Within CCSD(T)//ωB97X-D3(BJ), gaseous VO2 (name: vanadium dioxide) (remark: not checked against measurements; a large triples correction) is found to have a first vertical ionization energy of 8.45 eV.

The reaction O-SiMe2(NMe2)* + HCOOH → O-SiMe2(O2CH)* + HNMe2 (co-reactant's ligand exchange; following O-H* + SiMe2(NMe2)2 → O-SiMe2(NMe2)* + HNMe2; the grafted Si is bonded to one O of the surface) on hydroxylated α-cristobalite SiO2(101) with 4.9 single silanols per nm² (1.63 nm² surface cell) was studied in r2SCAN+rVV10 (remark: this method missed its lab check on barriers; the saddle may be that of another motion), where its forward reaction barrier from the adsorbed state equals 0.35 eV, its E_TS − E(separated reactants) equals 0.08 eV, its E_a,rev (from adsorbed products) equals 0.84 eV and its ΔE‡_overall, largest rise from any state to a subsequent one, desorption step included equals 0.35 eV.

Within ωB97X-D3(BJ), gaseous Ta(NH2)⁻ (quartet, anion of: amidotantalum) is found to have a Hirshfeld atomic charge of Ta of -0.70 e, a Hirshfeld fragment charge of the amide (NH2) ligand of -0.30 e, a Hirshfeld atomic spin population of tantalum of 2.94 and a Hirshfeld spin population of the amido group of 0.06.

Within RPBE ΔSCF on r2SCAN+rVV10 geometries, a Mo atom (in C4MoO4; bonded to 4 C, and to 3 Ir of the surface) of reacted Mo(CO)6 (split into C4MoO4 (on Ir) and 2 × CO (on Ir)) on bare Ir(111) (coverage 0.98 per nm²) (remark: not checked against measurements; other products may be lower; less sure for a transition metal in a compound) is found to have a Mo 3d5/2 core-level shift vs. Mo bonded to 6 C in gaseous molybdenum hexacarbonyl (adsorbate-free surface work function added) of -1.82 eV.

Within HISS, V_O containing one H in amorphous In_10Ga_1Zn_1O_x (sample size 18 (sites that can act as electron traps), Fermi level at E_C) (remark: a learned potential made the glass; not checked against measurements) is found to have a site fraction with stable q = +1 of 100 %.

Within HSE06 on r2SCAN geometries, a Ga atom (bonded to 4 O; 3.52 Å from the defect) at an O vacancy holding one H (charge +1; as H on metal; the missing O was bonded to 3 Ga; nearest metals Ga at 1.7 Å, Ga at 1.8 Å, Ga at 2.2 Å, Ga at 3.5 Å and Ga at 3.5 Å) in amorphous Ga-Zn oxide (Ga:Zn = 5:1) (remark: such values missed their lab check; a learned potential made the glass) is found to have a C_Q (e²qQ/h) of ⁷¹Ga of -25.9 MHz.

NiF2 on a NiSi(010) surface terminated by both Ni and Si atoms (indexed with b < a < c) was studied in r2SCAN+rVV10//rev-vdW-DF2 (remark: the same calculation in rev-vdW-DF2 missed its lab check; some starts fell apart, so it may be short-lived), where its surface binding energy of the adsorbate, E_b (negative if bound) equals -3.17 eV and its energy of formation from Ni(s), HF(g) and H2(g) equals -0.96 eV.

the gas-phase association complex of WCl5 and Si(NH2)4 preceding formation of W(NHSi(NH2)3)Cl4 with loss of HCl (doublet; second reactant: a molecular model of an amino group; surface modeled: silicon nitride) was studied in r2SCAN-D4//ωB97X-D3(BJ) (remark: not checked against measurements; strong spin-orbit coupling is left out), where its H(298 K) − ΣH(free reactants, 298 K) equals -120.4 kJ mol⁻¹.

the gas-phase reaction TaI4 → TaI3 + I was studied in a collision-limit estimate on r2SCAN-D4//PBE0-D3(BJ) with Lindemann falloff (remark: not checked against measurements), where its log k upper limit (base 10, k in s⁻¹) at 300 °C and 100 Pa N2 equals -11.2.

An O atom (bonded to 1 In, 1 Ga and 2 Zn; 3.25 Å from the defect) at an O vacancy (charge +2; the missing O was bonded to 1 Ga and 2 Zn; nearest metals Zn at 2.4 Å, Zn at 2.5 Å, Ga at 3.0 Å, Zn at 3.6 Å and Zn at 3.6 Å) in amorphous indium gallium zinc oxide with an atomic ratio of In:Ga:Zn = 1:1:2 was studied in r2SCAN (remark: such values missed their lab check; a learned potential made the glass), where its ¹⁷O QCC (C_Q) equals -3.09 MHz and its quadrupolar asymmetry parameter η_Q equals 0.42.

The reaction HfCp(NMe2)3 → C11H22HfN3* + H* (by C-H scission; HfCp(NMe2)3 = (cyclopentadienyl)tris(dimethylamido)hafnium) at a full inhibitor layer of acetylacetone (enol) (bound by Hacac → C5H7O2* + ½ H2; 2.7 per nm²) on clean copper (111) surface (A = 1.48 nm², P = 10 Pa) was studied in transition-state theory on r2SCAN+rVV10 (remark: not checked against measurements; a product has no bond to the surface, and might desorb; the inhibitors move aside, over an unknown barrier; with estimated vibrations), where its log10 of the reverse rate constant in s⁻¹ at 250 °C equals 10.1.

Within ωB97M(2)//PBE0-D3(BJ), the gas-phase reaction BCl2(O2CH) → BCl2 + O2CH (remark: not checked against measurements) is found to have a BDE at 298 K of 546.1 kJ mol⁻¹.